- B2 nickel monoaluminide (space group Pm-3m), Ru at the Ni position: PBEsol (remark: not checked against measurements) defect relaxation volume 3.6 Å^3, rate of change of formation energy with (001) in-plane biaxial tensile strain -27 meV/%, ∂E_form/∂ε for [100] uniaxial loading with free lateral relaxation, tensile strain positive -8 meV/%
- Si2H6 adsorbed on amorphous HfO2 with 6.7 OH per nm², coverage 0.84 per nm², intact: r2SCAN+rVV10 (remark: not checked against measurements; one small patch, and a learned potential made the glass) ΔE_ads (negative means binding) -0.60 eV
- c-silicon, substitutional Al impurity adjacent to a substitutional Au impurity, q = -1, S = 1/2, approximate Cs symmetry: PBEsol on HSE06 geometries net spin magnetization summed over all Al sites 0.02 electrons, net spin magnetization summed over all Au sites 0.14 electrons, net spin magnetization summed over all Si sites 0.84 electrons
- wurtzite cadmium selenide (space group P63mc), Gd at the Cd position: r2SCAN+rVV10 with HSE06 band edges + a hydrogenic model with r2SCAN's band mass (remark: spin-orbit coupling matters here, and is left out; this method missed its lab check; 4f levels left out) (+1/0) defect level above the top of the valence band 1.57 eV, (+1/0) defect level below the bottom of the conduction band 0.02 eV
- Langmuir–Hinshelwood reaction between Al(N(CH3)2)2* and ScI3* yielding Al(N(CH3)2)2I* and ScI2* on the Al/Sc-terminated Al3Sc(111) slab: optB88-vdW//rev-vdW-DF2 (remark: this method puts whole depositions too far uphill) surface reaction energy ΔE, each adsorbate in its own cell 0.78 eV
- wurtzite AlN with Sc on 25% of the cation sites, with the dopants filling whole columns along c, stress-free, Al36Sc12N48 cell: r2SCAN+rVV10 mass density ρ 3.365 g/cm³, effective polar phonon frequency perpendicular to the c axis 628 1/cm, effective polar phonon frequency parallel to c 519 1/cm
- the gas-phase dissociation RuHF2 → RuF2 + H: B2GP-PLYP-D3(BJ)//ωB97X-D3(BJ) (remark: not checked against measurements) BDE at 0 K 2.22 eV
- porous organosilicate glass (SiCOH) with a CH3:Si ratio of 2:3 (Si27C18O45H54 model), reaction Si-CH3 + HF → Si-F + CH4 of one molecule with one Si-CH3 bond, at one 1.84 Å bond picked for a low transition state, with the attacked Si bonded to O at 1.62, O at 1.62, O at 1.63 and C at 1.84 Å, and the leaving C to H at 1.09, H at 1.09, H at 1.10 and Si at 1.84 Å at angles of 110°, 111° and 111° to the bond, with the molecule beside it, before it reacts: r2SCAN+rVV10 (remark: the glass is a bond-switching model) interatomic distance from the attacked Si center to the leaving-group C 1.84 Å, distance of the molecule's fluorine atom from the attacked silicon atom 4.13 Å, d(F_molecule–H_transferred) 0.95 Å, C···H distance (leaving atom to transferred atom) 3.04 Å
- gas-phase dissociative ionization e⁻ + SiH3(nPr) → SiH2(nPr) + H⁺ + 2 e⁻: ωB97M-V//ωB97X-D3(BJ) (remark: not checked against measurements) thermochemical threshold at 0 K 17.41 eV
- reaction SiF* + H* → HF* + Si* on Ru/Si-terminated CsCl-type RuSi(110): rev-vdW-DF2 (remark: this method missed its lab check) activation barrier from reactants adsorbed at infinite separation 2.02 eV
- isolated system of one neutral silicon atom and one neutral gold atom, lowest state found, φ defined by V(r) = (Z_1Z_2e²/4πε_0r)φ(r): scalar-relativistic r2SCAN (remark: not checked against measurements) screening function Φ(R = 0.6 Å) 0.0333, screening function Φ(R = 0.7 Å) 0.0231, screening function Φ(R = 0.8 Å) 0.0163, screening function Φ(R = 0.9 Å) 0.0115, screening function Φ(R = 1 Å) 0.00789, screening function Φ(R = 1.1 Å) 0.00539
- (0001) surface of β-Si3N4 with 6.0 NH2 nm⁻² and 6.0 NH nm⁻², etch step (*N)2(*NH)Si(NH2) + HF(g) + NH3(g) → (*N)2SiF(NH2)···*NH2 + NH3(g) (HF adding across the Si-N back bond (to *NH), with NH3 as the proton's relay), A = 1.50 nm² per surface cell: ωB97M-V//r2SCAN+rVV10 with a CCSD(T) cluster correction (remark: not checked against measurements) ΔEco-ads of the two molecules prior to reaction (negative means binding) -1.06 eV, overall reaction energy, separated reactants to separated products 0.38 eV, energy change from the separated reactants to the products as adsorbed, desorption not included 0.08 eV, product desorption energy 0.30 eV